Simulation summary

a-Zn$_{0.19}$Te$_{0.81}$O$_{1.81}$ by r2SCAN+rVV10 (remark: a learned potential made the glass) → high-frequency dielectric constant ε$_{∞}$ 4.43, ε$_{static}$ 24.2
amorphous silicon-boron-carbon-hydrogen (37 at.% Si, 18 at.% B, 5 at.% C and 40 at.% H, mass density 2.195 g cm⁻³) by r2SCAN+rVV10 (remark: a learned potential made the glass; the alloy has partly unmixed) → κ$_{min}$ (Cahill-Pohl, 300 K) 1.5 W/mK, high-T Cahill-Watson-Pohl minimum thermal conductivity 2.0 W/mK, longitudinal wave velocity 7.99 km s⁻¹, shear sound velocity 4.34 km s⁻¹